{"compound": "a regular Si-O bond near the interface of SiO2 on relaxed Si0.25Ge0.75(001)", "system": "2.1 Å into the amorphous SiO2 from interface 1, total charge 0, reaction: among the atoms of Si-O + H2, a step that breaks Si-O and H-H and forms Si-H and O-H", "method": "r2SCAN+rVV10", "remark": "one path at one site in one model; a more direct path may be much lower; not checked against measurements", "energy at the top of the minimum-energy path relative to the unreacted neutral site and isolated H₂ [eV]": 2.96}
{"compound": "amorphous Si3N4 with 4.3 NH2 and 4.3 NH per nm²", "system": "etch step (*N)3Si(NH2) + HF(g) + HF(g) → (*N)2SiF(NH2) + *NH + HF(g) (HF breaking the Si-N back bond, with a second HF as the proton's relay), at a site where one Si atom starts bonded to N at 1.73, N at 1.73, N at 1.79, N at 1.79 Å, 1.16 nm² cell", "method": "transition-state theory on RPBE//r2SCAN+rVV10", "remark": "r2SCAN+rVV10 missed its lab check on barriers; a higher saddle may lie on the way; its edge-sharing tetrahedra may be unusually reactive; one patch of a glass that a learned potential made; one site of one small amorphous model; the saddle may be that of another motion; the surface is metastable, as it has a lower form; this method's largest rise lies between other states", "common logarithm of the elementary-step rate constant in s⁻¹ at 25 °C, referenced to the adsorbed state": 0.3}
{"compound": "amorphous 1:1:4 indium-gallium-zinc oxide", "system": "O atom (neighbours Zn at 1.93 Å (which has 3 O), Zn at 1.96 Å (4 O), Zn at 1.97 Å (4 O), Zn at 2.13 Å (5 O); 2.8 Å from the defect) at an O vacancy holding two H (charge 0; as two H on metals; the missing O was bonded to 1 In, 1 Ga and 2 Zn; nearest metals Ga at 1.8 Å, Zn at 2.1 Å, In at 2.4 Å, Zn at 2.6 Å and Ga at 3.3 Å)", "method": "r²SCAN", "remark": "not checked against measurements; a learned potential made the glass; with the core hole its sign may differ", "O 1s binding energy shift in the initial-state approximation, relative to the O mean in the pristine film [eV]": 0.15, "initial-state O 1s core-level binding energy shift relative to the same atom in the defect-free structure [eV]": 0.20}
{"compound": "clean GaSb(110) surface", "system": "etch step *GaCl + HCl(g) → *GaCl-Cl + H (on 1 Sb) (HCl splitting its H-Cl bond; once the site has reacted with 1 HCl), 1.58 nm² cell", "method": "RPBE//r2SCAN+rVV10", "remark": "not checked against measurements; other bonds change too; the product isn't quite the equation's", "energy change on forming the product from the separated reactants [eV]": -0.37}
{"compound": "indium zinc oxide (amorphous, 1 In per 5 Zn)", "system": "O atom (bonded to 1 In and 3 Zn at 1.91 to 2.23 Å), defect-free, quenched sample 4", "method": "LAK on r2SCAN geometries", "remark": "such values missed their lab check; a learned potential made the glass", "¹⁷O NMR quadrupolar coupling parameter C_Q [MHz]": 2.36}
{"compound": "fluorinated monoclinic ZrO2(-111), with 18.0 F per nm²", "system": "ligand transfer F* + AlCl(CH3)2 → Cl* + AlF(CH3)2, which hands Cl to a top Zr atom (originally bonded to 5 F and 3 O; already with 2 Cl in place of as many F), 1.33 nm² cell", "method": "r2SCAN+rVV10", "remark": "the starting surface has a lower form; the surface is metastable, as it has a lower form", "zero-point vibrational energy correction to the barrier from the adsorbed state [eV]": 0.00, "zero-point energy correction to the transition-state energy, relative to the separated reactants [eV]": 0.05, "ZPE contribution to the adsorption energy of the unreacted adsorbed state [eV]": 0.05}
{"compound": "one Br atom on free-standing pristine monolayer 1H-WSe2", "method": "r2SCAN+rVV10", "remark": "r2SCAN+rVV10 missed the one such barrier measured; bonds of the sheet break open; new bonds form within the sheet", "TS energy for crossing the sheet (free-atom reference) [eV]": 7.00, "ETS for penetration relative to ½ Br₂ [eV]": 8.15}
{"compound": "Ta on Mo's site beside a vacancy of Te in free-standing monolayer 2H-MoTe2", "method": "dielectric-dependent range-separated hybrid r2SCAN", "remark": "a charge is only barely stable; such values missed their lab check", "(0/+1) level relative to the valence band maximum [eV]": 0.11, "(0/+1) level's depth below the conduction band minimum [eV]": 1.80, "ε(+1/0) vs. vacuum [eV]": -5.29}
{"compound": "a-InGaZnO₄ at a low density of 5.53 g/cm³", "system": "O atom (neighbours Ga at 1.86 Å (which has 4 O), Zn at 2.01 Å (3 O), Zn at 2.04 Å (4 O), In at 2.56 Å (6 O); 2.45 Å from the defect) at an O vacancy (charge +2; the missing O was bonded to 2 Ga and 2 Zn; nearest metals Zn at 2.1 Å, Ga at 2.3 Å, Ga at 2.4 Å, Zn at 2.4 Å and Ga at 2.9 Å)", "method": "r2SCAN with a full core hole", "remark": "such values missed their lab check; a learned potential made the glass", "ΔE_onset (O K-edge XAS, relative to the same atom without the defect) [eV]": -0.56, "O K-edge XANES centroid shift (same atom, with defect minus without) [eV]": -0.14}
{"compound": "short-circuited Mo(110)/ZrO₂(001)/Mo(110) capacitor with a polar Pca2_1 film", "system": "8 cation planes thick, bcc Mo strained to fit the film, abrupt single-domain model, polarization counted from cubic fluorite, with 1/2 H added for each outermost cation at its top interface, polarized away from the top interface, at the interface that the polarization points away from", "method": "r2SCAN+rVV10", "remark": "not checked against measurements", "interfacial H–Mo contact density (H in the film, Mo in the electrode) [per nm²]": 8.8, "shortest contact distance between film H and electrode Mo atoms [Å]": 1.84, "average length of interfacial contacts between H atoms of the film and Mo atoms of the electrode [Å]": 1.96, "interfacial O–Mo contact density (O in the film, Mo in the electrode) [per nm²]": 17.5, "shortest contact distance between film O and electrode Mo atoms [Å]": 2.06, "average length of interfacial contacts between O atoms of the film and Mo atoms of the electrode [Å]": 2.17}
{"compound": "monoclinic HfO2", "space_group": "P21/c", "system": "La on Hf's site next to Lu on Hf's site, charge -1, spin 1/2, about C1 symmetry", "method": "DD-PBE0 on HSE06 geometries", "remark": "this charge is never the stable one", "total spin-up minus spin-down population of the Hf atoms [electrons]": -0.01, "total spin-up minus spin-down population of the La atoms [electrons]": 0.03, "total spin-up minus spin-down population of the Lu atoms [electrons]": 0.00, "total spin-up minus spin-down population of the O atoms [electrons]": 0.99}
{"compound": "the aqueous cleavage of the In-N bond of InCl2(H2O)-NHIn(OH)2(H2O) (a cluster model of InN) by acid hydrolysis with H3O⁺", "system": "3 further explicit waters, etchant at 1 mol/L, hydrolysis", "method": "ωB97M-V/SMD//B3LYP-D4", "remark": "this method missed its lab check; includes the metal's uptake of water; the metal may hold too few waters; forms with a further bridge, which can be much lower, were left out", "Gibbs free energy of the reactant complex relative to the separated reactants at 25 °C [kJ mol⁻¹]": -63.3, "G_rel(TS) referenced to separated reactants, In-N bond cleavage plus H transfer, 25 °C [kJ mol⁻¹]": 6.3, "Gibbs free energy of the product complex relative to the separated reactants at 25 °C [kJ mol⁻¹]": -70.8}
{"compound": "O vacancy near the interface of a SiO₂ layer on the polar faces of Al₀.₂₅Ga₀.₇₅N", "system": "1.4 Å into the amorphous SiO2 from interface 2, the N face, (000-1), of Al0.25Ga0.75N against SiO2, at a site bonded to 2 Si", "method": "r²SCAN", "remark": "one site in one model; shallow levels aren't counted", "stable charge state q at EF = EV (Al₀.₂₅Ga₀.₇₅N) [e]": 2, "thermodynamically stable charge state at EF = E_CBM in Al₀.₂₅Ga₀.₇₅N [e]": 0.00}
{"compound": "zinc-blende BN", "system": "V_N–Mg_B complex, charge -1, spin 1/2, about Cs symmetry", "method": "r2SCAN on HSE06 geometries", "total spin-up minus spin-down population of the B atoms [electrons]": 0.79, "total spin-up minus spin-down population of the Mg atoms [electrons]": 0.08, "total spin-up minus spin-down population of the N atoms [electrons]": 0.13}
{"compound": "CdTe (space group F-43m) doped with 4.5×10²⁰ cm⁻³ In occupying 3.12% of the Cd sublattice", "system": "periodic array of neutral dopants, at the undoped r2SCAN+rVV10 lattice, no spin-orbit coupling", "method": "TASK on r2SCAN geometries", "remark": "not checked against measurements; its carriers are neither clearly free nor bound", "calculated average energy of the spin-majority In s gap state, referenced to the valence-band maximum [eV]": 1.82, "calculated bottom of the In s in-gap level in the majority-spin channel, referenced to the valence band maximum [eV]": 1.74, "calculated upper edge of the majority-spin In s in-gap level relative to the VBM [eV]": 1.87, "occupancy of the majority-spin in-gap In s level [%]": 99, "In projection of the majority-spin In s-like in-gap band [%]": 27}
{"compound": "interstitial hydrogen in amorphous indium gallium magnesium oxide (In:Ga:Mg = 1:1:1)", "system": "154-atom sample no. 4", "method": "DD-PBE0 + transition-state theory with r2SCAN prefactors", "remark": "a learned potential made the glass; the activation energy is too high, to judge by measurements on In-Ga-Zn oxides", "log D (base 10, D in cm²/s) for the +1 charge state at 100 °C": -20.1, "log D (base 10, D in cm²/s) for the +1 charge state at 200 °C": -15.9, "log D (base 10, D in cm²/s) for the +1 charge state at 300 °C": -13.2, "log D (base 10, D in cm²/s) for the +1 charge state at 400 °C": -11.3}